formula & space group & case & functional & remark & atomic volume [Å³ per atom] \\
\hline
hexagonal BaCdBO$_{3}$F & No. 174 & - & DFT-PBEsol & - & 14.7 \\
cubic Mg$_{3}$HgS$_{4}$ & No. 215 & -2.25% uniaxial strain along [001] & DFT-PBEsol & - & 23.1 \\
tetragonal LaRu$_{2}$SiAs & No. 107 & - & HISS+SOC & - & 17.8 \\
rhombohedral NaTlO & No. 166 & - & HSE06+D3 & - & 18.5 \\
monoclinic CuGe$_{2}$P$_{3}$ & No. 8 & - & HSEsol & - & 18.8 \\
tetragonal CuHg$_{2}$GaS$_{4}$ & No. 82 & - & DFT-r2SCAN & - & 22.0 \\
monoclinic Li$_{2}$SiSe$_{3}$ & No. 9 & - & PET-OMat-S (machine-learned potential) & - & 23.4 \\
Cu2InGaSe2S2 & Fmm2 & - & r²SCAN+SOC & - & 21.4 \\
cubic MgK$_{2}$ZnF$_{6}$ & No. 225 & - & DFT-r2SCAN & - & 12.9 \\
cubic Ti$_{3}$W$_{5}$ & No. 229 & - & PET-MAD-S 1.6 (machine-learned potential) & - & 16.0 \\
YPd2Al & P63/mmc & - & PET-OMAD-S (machine-learned potential) & - & 18.2 \\
trigonal CaMn$_{2}$As$_{2}$ & No. 164 & - & DFT-HSE06 & not the ground state & 23.0 \\
hexagonal Nb$_{4}$Li$_{3}$ & No. 191 & - & DFT-r2SCAN & - & 16.5 \\
tetragonal Ag$_{2}$BiGaSe$_{4}$ & No. 82 & - & WC & - & 27.6 \\
orthorhombic Ta$_{7}$Mo & No. 65 & -0.8% biaxial strain in the (010) plane & PET-OMat-S (machine-learned potential) & - & 17.8 \\
triclinic Ti$_{2}$SSe$_{3}$ & No. 2 & - & rVV10 & - & 22.5 \\